Calculated properties

Compound  Case  Theory  Remark  Result
InGaZnO<sub>4</sub> in the amorphous phase  Ga atom (bonded to 4 O; 2.39 Å from the defect) at interstitial H (charge -1; as a hydroxyl; nearest metals Ga at 2.3 Å, Ga at 2.4 Å, Ga at 2.7 Å, Zn at 2.7 Å and Zn at 2.7 Å)  LAK on r2SCAN geometries  such values missed their lab check; a learned potential made the glass; the structure isn't a minimum in HSE06; it may ionize in a larger cell; metals trap two of the electrons, and in HSE06 such forms are almost never as stable as charge +1; includes a lasting rearrangement of the glass  ⁷¹Ga NMR quadrupolar coupling parameter C_Q -14.4 MHz
methylated a-SiO<sub>2</sub> (SiOCH model) with 2.8 Si-CH<sub>3</sub> and 1.4 OH per nm²  (benzene)(1,3-cyclohexadiene)ruthenium adsorbed on a full inhibitor layer of (dimethylamino)trimethylsilane (bound by SiMe3(NMe2) + H* → SiC3H9* + C2H7N; 0.7 per nm²), A = 1.45 nm² per cell  transition-state theory on r2SCAN+rVV10  not checked against measurements; one patch of a glass that a learned potential made; the slab may have a lower form; with estimated vibrations  Arrhenius parameter E<sub>a</sub> of molecular desorption at 250 °C 0.52 eV; log10 of the prefactor of molecular desorption in s⁻¹ at 250 °C 17.9; log10(k<sub>des</sub>/s⁻¹) for molecular desorption at 150 °C 11.7; log10(k<sub>des</sub>/s⁻¹) for molecular desorption at 250 °C 12.9
a-HfO<sub>2</sub> with an OH site density of 6.7 sites/nm²  reaction [C4H10O3Si]H* + HfCp(NMe2)3 → [C4H10O3Si]Hf(C5H5)(NMe2)2* + HNMe2 (HfCp(NMe2)3 = (cyclopentadienyl)tris(dimethylamido)hafnium) at a full inhibitor layer of butyltrihydroxysilane (bound by Si(nBu)(OH)3 + OH* → SiC4H11O3* + H2O; 4.2 per nm²), less one molecule per cell,, A = 1.19 nm² per cell  ωB97M-V//r2SCAN+rVV10  not checked against measurements; one patch of a glass that a learned potential made; the reference layer relaxed to a lower form  reaction energy before product desorption, relative to the separated reactants -1.58 eV
bare Ru(0001) slab  one impact of a neutral 25 eV Ar atom, normal incidence, aimed 0.1 Å from the topmost Ru atom, impact parameters 0.10 Å to top-layer Ru and 1.48 Å to Ru lying 2.0 Å below the top, slab temperature 0 K  r2SCAN molecular dynamics  not checked against measurements; one trajectory, not a mean  no. of slab bonds still broken at the end 0.00
Si(100)-(2×1) with the dangling bond of every dimer atom saturated by one Cl  reacted HfCp2Me2 (split into C11H13ClHf (with Cl from the slab, with no bond to the surface) and CH3 (on Si)), adsorption density 0.85 nm⁻²  r2SCAN on r2SCAN+rVV10 geometries  other products may be lower  vacuum level (VL) shift due to the adsorbate, referenced to the adsorbate-free surface -0.40 eV